First-principles data

| compound | space group | system | method | remark | result |
|---|---|---|---|---|---|
| AuAg$_3$ | C2/m | - | HSE06 | doubtful: it includes the strain energy of another functional's geometry | formation energy from the elements 0.0 eV per atom |
| Pt2AuZn6 | C2/m | Al substituting for Zn (next to 3 Au, 4 Pt and 5 Zn), 1 in 24 | r2SCAN | - | a 8.565 Å; cell length b 3.854 Å; c-axis lattice parameter 8.235 Å; average distance from the dopant site to its 12 nearest neighbors 2.746 Å; atomic volume change ΔΩ/Ω$_0$ 0.036 % |
| HfZr$_3$N$_4$ | C2/m | - | MGGAC | - | density of states N(E) averaged over approximately E$_F$ ± 0.4 eV 0.310 states/eV per atom |
| W$_5$Mo$_3$ | P4/mmm | (1 1 0) surface, 8.9 Å thick film | HSE06 | doubtful: it includes the strain energy of another functional's geometry | surface formation energy 3.6 J/m^2 |
| YZn2Al2 | I4/mmm | neutral Al vacancy, 25-atom cell, from the pure elements | PBEsol | - | ΔE$_f$ 1.8 eV |
| ZrV$_4$Mo | F$\bar{4}$3m | neutral Zr-site vacancy (v$_{Zr}$), supercell of 24 atoms | vdW-DF3-opt2 | - | density of states N(E) averaged over approximately E$_F$ ± 0.4 eV 1.396 states/eV per atom |
| Sn$_3$Ge$_4$ | P$\bar{1}$ | Tl substituting for Sn (Tl$_{Sn}$) (site 3 of 3), substitution level 1/12 | PBEsol | - | density of states N(E) averaged over approximately E$_F$ ± 0.4 eV 0.138 states/eV per atom |
| FrYO2 | P63/mmc | (11-20) surface, 5.3 Å film | HSE06 | - | VBM depth below vacuum 3.4 eV |
| MgAu$_4$CuAl$_2$ | R$\bar{3}$m | (10$\bar{1}$0) surface, 5.1 Å thick film | vdW-DF-cx | doubtful: it includes the strain energy of another functional's geometry | surface formation energy 1.4 J/m^2 |
| MnP-type zirconium monotelluride | Pnma | - | mBEEF | - | density of states N(E) averaged over approximately E$_F$ ± 0.4 eV 0.455 states/eV per atom |
| BaCo$_2$S$_3$ | Cmcm | N substituting for S (N$_{S}$) (4-fold site), substitution level 1/12 | PBEsol+DMFT | - | max. long-lived d moment (PM state) 1.012 μB; max. d-shell μ$_{inst}$ 1.729 μB |
| Al$_4$TeS$_3$ | Pm$\bar{3}$m | - | r2SCAN | - | formation energy from the elements -0.4 eV per atom |
| Cu$_2$CdGeS$_3$Te | Cm | - | r2SCAN+rVV10 | - | computed largest spacing between adjacent energy levels near the Fermi level 0.485 eV; computed energy gap between occupied and unoccupied states 0.485 eV |
| Ca$_3$ZrTa$_3$N$_8$ | R$\bar{3}$m | neutral Ca-site vacancy (V$_{Ca}$), supercell of 30 atoms | HISS | - | density of states N(E) averaged over approximately E$_F$ ± 0.4 eV 0.000 states/eV per atom |
| La3Ni2Ge2 | Immm | (100) surface, 8.5 Å film | HISS | - | work function 3.1 eV |
| GaAl$_2$As$_3$ | P6$_3$mc | (10$\bar{1}$0) surface, 3.5 Å thick film | r2SCAN | - | electron affinity 3.2 eV |
| Ge$_2$SnClF$_7$ | Cm | - | rev-vdW-DF2 | - | formation energy from the elements -2.1 eV per atom |
| TiHfCN | P4/mmm | - | r2SCAN | - | formation energy from the elements -1.6 eV per atom |
| AuIn$_3$ | - | (100) film, t ≈ 10 Å, outermost In atoms replaced with Sn | PBEsol | - | work function 4.3 eV |
| ZrP$_2$O$_6$F$_2$ | - | neutral F-site vacancy (V$_{F}$) in a sheet, 33-atom supercell, elemental reference states | r2SCAN | - | ΔE$_f$ 5.4 eV |
| CaVB$_4$ | P6/mmm | (11$\bar{2}$0) surface, 7.6 Å thick film | BEEF-vdW | - | work function 3.7 eV |
| silver gallium telluride | R3m | (11$\bar{2}$0) surface, 11.1 Å thick film | PBEsol | - | surface formation energy 0.2 J/m^2 |
| Ba3GeO | Pnma | - | MACE-MPA-0 (machine-learned potential) | - | formation energy from the elements -1.4 eV per atom |
| Ge$_{10}$Sn$_3$SiC$_2$ | Cm | - | PBEsol | - | density of states N(E) averaged over approximately E$_F$ ± 0.4 eV 0.186 states/eV per atom; ΔE$_{mix}$ vs. Cmm2 Ge$_5$Si$_2$C and Cmm2 Ge$_5$Sn$_2$C 13.93 meV atom⁻¹ |